Calculated properties

Within r2SCAN + Landauer transport, N at the Σ3 (111)[1-10] symmetric tilt grain boundary in bcc W (interstitial, 2.87 solute atoms per nm²) (remark: this method missed its lab check on pure metals' clean boundaries; the functionals differ widely on the added resistance; may not be converged) is found to have a solute contribution to the specific grain boundary resistance of -0.19 fΩ m², an areal resistance of 1.28 fΩ m², a mean electron reflection probability of 51.9 % and a ballistic Landauer conductance per unit area of 0.4067 ×10¹⁵ S/m².
Al on Ga's site next to Be on Ga's site in wurtzite GaN in P63mc (net spin 1 μB at charge 0 and 0 μB at charge -1) was studied in DD-r2SCAN + one-dimensional multiphonon theory with HSE06 coupling (remark: from an extrapolated curve; other routes probably dominate; such values missed their lab check badly, and real capture can be far faster), where its direct NMP hole capture cross section, 300 K, charge state -1 equals 5.4e-17 cm².
An O atom (bonded to 4 In; 3.91 Å from the defect) at an O vacancy holding two H (charge +2; as one H on metal and a hydroxyl; the missing O was bonded to 2 In and 2 Zn; nearest metals Zn at 2.2 Å, In at 2.2 Å, Zn at 2.3 Å, In at 2.6 Å and In at 2.9 Å) in amorphous In-Zn-O with In:Zn = 2:1 was studied in r²SCAN (remark: such values missed their lab check; a learned potential made the glass; includes a lasting rearrangement of the glass), where its ¹⁷O C_Q equals 2.51 MHz and its asymmetry parameter η of the electric field gradient tensor equals 0.47.
Within TASK, O_i near the a-ZrO₂/a-Al₂O₃ interface (a-ZrO₂, 4.4 Å from interface 2, bonding 2 O + 1 Zr (charge +2) / 3 Zr (charge -2)) (remark: one site in one model; includes a wider rearrangement of the stack; the defect moves or rebonds away from this site; its depth differs with its charge; the same calculation in HSE06 missed its lab check) is found to have an effective correlation energy U for defect charge q = -1 of -0.18 eV.
Within r²SCAN, an Oᵢ center in zinc-blende ZnS is found to have a Q_Bader(O), q = +1 of -1.21 e, a Q_Bader(O), q = 0 of -1.24 e and a Q_Bader(O), q = -2 of -1.29 e.
An O atom (bonded to 2 In and 1 Zn; 3.02 Å from the defect) at an O vacancy holding two H (charge +2; as one H on metal and a hydroxyl; the missing O was bonded to 2 In, 1 Ga and 1 Zn; nearest metals In at 2.2 Å, Zn at 2.2 Å, In at 2.3 Å, Ga at 2.3 Å and In at 3.4 Å) in amorphous In-Ga-Zn oxide (In:Ga:Zn = 5:1:3) was studied in r²SCAN (remark: not checked against measurements; a learned potential made the glass; without the cell's charged background, about 0.2 eV higher per unit of positive charge; with the core hole its sign may differ), where its initial-state O 1s binding energy relative to the average for oxygen in the defect-free film equals -0.27 eV and its defect-induced initial-state shift in the O 1s binding energy of the same atom equals 0.18 eV.
Within r2SCAN ΔSCF, P_Si-V_O in HfSiO₄ in I4₁/amd (charge +1, atom: Hf with 7 O at 2.04 to 2.25 Å, 2.2 Å from the defect) (remark: such values missed their lab check, which had only other elements; the frozen core may make Hf's shifts 10 to 20% too large) is found to have a change in hafnium 4f binding energy from its perfect-crystal value of 0.47 eV, an initial-state term of ΔEB(Hf 4f) (defective minus perfect crystal) of 0.59 eV and a screening contribution to the Hf 4f binding-energy shift with respect to the pristine crystal of -0.12 eV.
Within r²SCAN, an O atom (bonded to 2 In and 2 Zn; 3.18 Å from the defect) at an O vacancy holding one H (charge -1; as H on metal; the missing O was bonded to 1 In, 1 Ga and 2 Zn; nearest metals Ga at 1.7 Å, Zn at 1.9 Å, Zn at 1.9 Å, In at 2.6 Å and Ga at 3.2 Å) in amorphous In-Ga-Zn-O (In:Ga:Zn = 4:2:3) (remark: such values missed their lab check; a learned potential made the glass; metals trap two of the electrons, and in HSE06 such forms are almost never as stable as charge +1) is found to have a ¹⁷O C_Q of 2.51 MHz and an asymmetry parameter η of the electric field gradient tensor of 0.47.
Within HSE, Sn_Hf-Nᵢ in baddeleyite-type HfO₂ (spin-1/2 center with charge 0 and roughly C1 symmetry) is found to have a total spin-up minus spin-down population of the Hf atoms of 0.03 electrons, a total spin-up minus spin-down population of the N atoms of 0.54 electrons, a total spin-up minus spin-down population of the O atoms of 0.44 electrons and a total spin-up minus spin-down population of the Sn atoms of 0.00 electrons.
Within RPBE//rev-vdW-DF2, dissociation of adsorbed CH₂N into CH₂* and N* on Al-terminated ZrAl₃(110) (D0₂₃ structure) (remark: not checked against measurements) is found to have a reaction energy with each species adsorbed separately of -0.64 eV.
Within ωB97M-V/SMD//B3LYP-D4, the second transition state in the aqueous cleavage of the Al-N bond of Al(NH2)2(NH3)-NHAl(NH2)2(NH3) (a cluster model of AlN) by HF with H3O⁺ (3 further explicit waters, etchant at 1 mol/L, its parts already together, a path on which the metal first binds the new group; at this point: Al-N breaks) is found to have a Wiberg index of the scissile Al–N bond to the leaving group of 0.08, a net atomic charge of the aluminum centre from intrinsic atomic orbitals of 1.49 e and a q_IAO(leaving N) of -1.05 e.
As on Si's site next to Ga on Si's site in alpha-quartz SiO2 in P3221 (charge +1, spin 1/2, about C1 symmetry, nucleus: Si with 4 O at 1.60 to 1.63 Å, 3.85 Å from the atom with the most spin) was studied in HSE (remark: HSE06, which gave the structure, may spread the hole too far; the isotropic part lacks core polarization), where its Fermi-contact hyperfine coupling a for silicon-29 equals 2.78 MHz and its ²⁹Si anisotropic HFCC A_aniso (A∥ = A_iso + 2A_aniso) equals -0.42 MHz.